{"compound": "SrCdBiF", "space_group": "P4/nmm", "method": "SevenNet-l3i5 (machine-learned potential)", "remark": "doubtful: it relaxed to a cell whose proportions differ from the given one's by over 8%", "elastic constant C44 [GPa]": 1.20}
{"compound": "orthorhombic Li2PtP2O7", "space_group": "Imma, No. 74", "method": "rSCAN", "m_e* [m0]": 3.18}
{"compound": "Fe5CoNi4", "space_group": "P2/m", "system": "+1% biaxial strain in the (001) plane, other dimensions held", "method": "PBEsol", "mean distance to the closest neighbouring atom [Å]": 2.474, "smallest first-neighbour distance of nickel [Å]": 2.472, "maximum first-shell bond length around nickel [Å]": 2.512}
{"compound": "trigonal ZrWMo2N4", "space_group": "P-3m1, No. 164", "system": "biaxially strained by +1.2% in the (0001) plane", "method": "PET-OMat-S (machine-learned potential)", "ΔE vs. the undeformed cell [meV atom⁻¹]": 5.057, "average in-plane stress (σ_xx + σ_yy)/2 (tensile > 0) [GPa]": 6.093}
{"compound": "SnSb2Te4", "system": "two-dimensional structure", "method": "r2SCAN", "E_vac − E_CBM [eV]": 4.18}
{"compound": "ZrTiSn2Se8", "system": "two-dimensional structure, lattice fixed to that of ZrTiSn2S8", "method": "HSE06", "calculated energy gap [eV]": 0.85}
{"compound": "stannic selenide", "system": "two-dimensional structure", "method": "HSE06@PBE", "E_vac − E_VBM [eV]": 6.50}
{"compound": "trigonal PtNiGe", "space_group": "P3m1, No. 156", "method": "PET-OMat-S (machine-learned potential)", "formation enthalpy [eV atom⁻¹]": -0.28}
{"compound": "rhombohedral PbHgS2", "space_group": "R3m, No. 160", "system": "3 GPa", "method": "HSE06@PBE", "calculated lowest direct band-gap energy E_dir [eV]": 1.788}
{"compound": "Nb3TaN4", "space_group": "Pm-3m", "method": "MACE-MPA-0 (machine-learned potential)", "remark": "without LO-TO splitting", "top zone-centre optical mode [cm⁻¹]": 412}
{"compound": "tetragonal FeCo6Pt7", "space_group": "P4/mmm, No. 123", "system": "2.5 GPa", "method": "PET-OMat-S (machine-learned potential)", "cell volume per atom [Å^3/atom]": 13.3}
{"compound": "hexagonal TaV4WC6", "space_group": "P-6, No. 174", "system": "biaxially strained by -0.8% in the (0001) plane", "method": "r2SCAN", "near-Fermi-level density of states (DOS, window half-width ≈ 0.4 eV) [states/eV per atom]": 0.821, "ΔE vs. the undeformed cell [meV atom⁻¹]": 2.593, "average in-plane stress (σ_xx + σ_yy)/2 (tensile > 0) [GPa]": -5.152}
{"compound": "In2SeS", "system": "sheet", "method": "HSE06@PBE", "calculated lowest direct band-gap energy E_dir [eV]": 2.654}
{"compound": "CoRu3Si8", "space_group": "Pm-3m", "method": "PBEsol", "lowest optical phonon frequency at Γ (imaginary shown as negative) [cm⁻¹]": -73.45}
{"compound": "orthorhombic FeNiB", "space_group": "Amm2, No. 38", "system": "+0.5% uniaxial strain parallel to [001]", "method": "PBE", "cell volume per atom [Å^3/atom]": 8.9}
{"compound": "cubic magnesium monoxide", "space_group": "Fm-3m, No. 225", "system": "1.5 GPa", "method": "PBE+D3", "hole effective mass (harmonic mean over directions) [m0]": 0.883}
{"compound": "cubic Mg2PtGa", "space_group": "F-43m, No. 216", "method": "WC", "near-Fermi-level density of states (DOS, window half-width ≈ 0.2 eV) [states/eV per atom]": 0.269, "Fermi-surface average of v_F [10⁵ m/s]": 10.02}
{"compound": "trigonal InGa3Te2Se2", "space_group": "P3m1, No. 156", "system": "biaxially strained by -4.5% in the (0001) plane", "method": "r²SCAN+D3(BJ)", "calculated energy gap [eV]": 0.15}
{"compound": "rhombohedral BST 50/50", "space_group": "R3m, No. 160", "method": "PBEsol", "formation enthalpy [eV atom⁻¹]": -3.24}
{"compound": "trigonal Ce2ZrO6", "space_group": "P-3m1, No. 164", "system": "biaxially strained by +0.8% in the (0001) plane", "method": "PBE", "mean high-frequency relative permittivity": 7.393, "directionally averaged long-wavelength refractive index": 2.719}
{"compound": "orthorhombic ordered Ba0.75Sr0.25Si2", "space_group": "Cmmm, No. 65", "system": "biaxially strained by -0.8% in the (001) plane", "method": "PBEsol", "near-Fermi-level density of states (DOS, window half-width ≈ 0.4 eV) [states/eV per atom]": 0.519, "ΔE vs. the undeformed cell [meV atom⁻¹]": 1.189, "average in-plane stress (σ_xx + σ_yy)/2 (tensile > 0) [GPa]": -0.815}
{"compound": "8H-zinc monosulfide", "system": "biaxially strained by -4.5% in the (0001) plane", "method": "PBEsol", "ΔE vs. the undeformed cell [meV atom⁻¹]": 42.14, "average in-plane stress (σ_xx + σ_yy)/2 (tensile > 0) [GPa]": -7.949}
{"compound": "hexagonal KSrCO3F", "space_group": "P-6m2, No. 187", "method": "GLLB-SC", "remark": "doubtful", "hole effective mass (harmonic mean over directions) [m0]": 1.925}
{"compound": "cristobalite-type BPO4", "space_group": "I-4", "method": "HSE06@PBE", "calculated lowest direct band-gap energy E_dir [eV]": 9.791}